Computed values

Compound & Space group & Case & experiment & Functional & Remark & Result \\
\hline
monoclinic Mg3 Pd1 Zn1 & C2/m, #12 & - & - & r²SCAN+SOC & doubtful: it includes the strain energy of another functional's geometry & E$_f$ -0.3 eV/atom \\
cubic Mg2 N1 Sc6 & Fm-3m, #225 & (111) facet, 15.7 Å thin film & - & HSE06 & doubtful: it includes the strain energy of another functional's geometry & surface energy σ 1.2 J m⁻² \\
tetragonal Mg1 Te3 Zn2 & I-4m2, #119 & (100) facet, 6.5 Å thin film & - & HISS & - & electron affinity χ 3.3 eV \\
tetragonal Pd4 Sc5 Zn1 & P4/mmm, #123 & - & - & HSE06 & - & density of states N(E) averaged over approximately E$_F$ ± 0.2 eV 0.519 states/eV per atom \\
Y3Pd2 & R-3 & Hf substituting for Y (10-fold site), 1 in 18 & - & r²SCAN+SOC & doubtful: it includes the strain energy of another functional's geometry & substitution energy 0.7 eV \\
CaSn2O4 & Imma & Ga substituting for Sn (6-fold site), 1 in 8 & - & SevenNet-0 (machine-learned potential) & - & substitution energy -0.4 eV \\
Pt2Se3S & C2/m & - & - & rev-vdW-DF2 & - & average distance between S and its 3 nearest neighbours 2.439 Å \\
tetragonal B4 Co4 La1 & P4$_2$/n, #86 & (001) facet, 7.5 Å thin film & - & MACE-MPA-0 (machine-learned potential) & - & surface energy σ 2.3 J m⁻² \\
rhombohedral Nb6 Ru7 & R-3m, #166 & (10-11) facet, 8.7 Å thin film & - & HSE06 & - & vacuum work function 4.0 eV \\
cubic Cr1 Sb1 Se1 & P2$_1$3, #198 & (001) facet, 6.3 Å thin film & - & r2SCAN & - & magnetic moment per atom 1.0 μ_B/atom \\
ScGa5Al2N8 & Cm & Sn substituting for Ga (site 5 of 5), 1 in 10 & - & PBEsol & - & substitution energy 2.9 eV \\
orthorhombic Cd2 Mg1 S1 Se2 & Immm, #71 & - & - & r2SCAN & - & calculated E$_{gap}$ 0.7 eV \\
cubic uranium trialuminide & Pm-3m, #221 & aluminum-site tin ($\mathrm{Sn_{Al}}$), sublattice concentration 1/24 & - & r2SCAN & not the ground state & density of states N(E) averaged over approximately E$_F$ ± 0.4 eV 0.714 states/eV per atom; spin polarisation in the vicinity of the Fermi level 39.65 %; largest atomic spin magnetic moment 2.274 μ_B \\
triclinic Ge3 Si4 Sn5 & P1, #1 & neutral vacancy on the germanium sublattice ($\mathrm{V_{Ge}}$) (next to 1 Ge, 2 Si and 1 Sn), vs. pure elements, 24 atoms/cell & - & PBEsol & doubtful & E$_{form}$ 1.2 eV \\
BaSi2 & P4332 & - & BaSi2 (orthorhombic, BaSi2 type, Pnma): band gap = 1.3 eV (300 K, indirect; one of two listed values) & HISS & - & calculated largest energy gap near the Fermi level 0.507 eV; calculated HOMO-LUMO gap 0.507 eV \\
tetragonal Au1 Ba1 Si1 Zn2 & I4mm, #107 & - & - & HSE06 & - & calculated E$_{gap}$ 0.0 eV \\
orthorhombic ordered Cs$_{0.5}$K$_{0.5}$C & Pnma, #62 & (010) facet, 11.7 Å thin film & - & SG4 & - & electron affinity χ 0.7 eV \\
cubic In1 Mg1 Rh1 Zr1 & F-43m, #216 & zirconium-site hafnium ($\mathrm{Hf_{Zr}}$), sublattice concentration 1/16 & - & r2SCAN & - & substitution energy 0.3 eV \\
tetragonal La1 O2 Sb1 Y1 & I4mm, #107 & - & - & HSE12 & - & calculated E$_{gap}$ 0.0 eV \\
trigonal Br6 Li2 Pd1 & P-31m, #162 & free-standing 2D crystal, 1L & - & LDA & - & calculated lowest direct bandgap 1.407 eV \\
monoclinic Hf1 In1 Pt4 & P2$_1$/m, #11 & platinum-site iridium ($\mathrm{Ir_{Pt}}$) (next to 3 Hf, 1 In and 8 Pt), sublattice concentration 1/16 & - & PBEsol & - & density of states N(E) averaged over approximately E$_F$ ± 0.4 eV 0.455 states/eV per atom \\
trigonal Al2 C4 Nb1 Ti5 & P-3m1, #164 & - & - & MACE-MPA-0 (machine-learned potential) & - & E$_f$ -0.8 eV/atom \\
orthorhombic copper germanate & - & germanium-site selenium ($\mathrm{Se_{Ge}}$), Se doping level: 25% & - & r2SCAN & not the ground state & net μ$_{spin}$ per cell 4 μ_B; largest atomic spin magnetic moment 0.720 μ_B \\
hexagonal C2 Ge1 Ti4 Zn1 & P-6m2, #187 & carbon-site boron ($\mathrm{B_{C}}$), sublattice concentration 1/8 & - & r²SCAN+SOC & doubtful: it includes the strain energy of another functional's geometry & substitution energy 1.4 eV \\
tetragonal Au1 Cu1 Si2 Sr1 & I-4m2, #119 & (100) facet, 8.5 Å thin film & - & LDA & doubtful: it includes the strain energy of another functional's geometry & surface energy σ 1.2 J m⁻² \\
orthorhombic Al1 Cu2 In1 O4 & Imm2, #44 & indium-site germanium ($\mathrm{Ge_{In}}$), sublattice concentration 1/4 & - & HSE06 & - & calculated largest energy gap near the Fermi level 1.384 eV; calculated HOMO-LUMO gap 0.000 eV \\
tetragonal Mg1 Rh6 W1 & P4/mmm, #123 & tungsten-site molybdenum ($\mathrm{Mo_{W}}$), sublattice concentration 1/4 & - & r2SCAN & - & substitution energy 0.1 eV \\
trigonal Ac1 H1 Li1 Sb1 & P3m1, #156 & neutral oxygen interstitial ($\mathrm{O_{i}}$), 32 atoms per supercell & - & HSE06 & - & calculated largest energy gap near the Fermi level 1.791 eV; calculated HOMO-LUMO gap 1.791 eV \\
tetragonal Cs2 F5 O1 Sb1 & I4mm, #107 & neutral vacancy on the fluorine sublattice ($\mathrm{V_{F}}$) (3-fold site), vs. pure elements, 36 atoms/cell & - & SevenNet-0+D3(BJ) (machine-learned potential) & - & E$_{form}$ 4.0 eV \\
cubic Nb3 Ni1 & Pm-3n, #223 & - & - & SOGGA & - & mean atomic volume 16 Å³/atom \\
trigonal Ba1 Bi2 Li2 Sr1 & P-3m1, #164 & (11-20) facet, 4.9 Å thin film & - & PET-OMat-S (machine-learned potential) & - & surface energy σ 0.4 J m⁻² \\
tetragonal Mo1 Pt3 & P4/mmm, #123 & neutral vacancy on the platinum sublattice ($\mathrm{V_{Pt}}$) (next to 12 Pt), Mo-rich limit, 36-atom supercell & - & PBEsol & - & E$_{form}$ 1.2 eV \\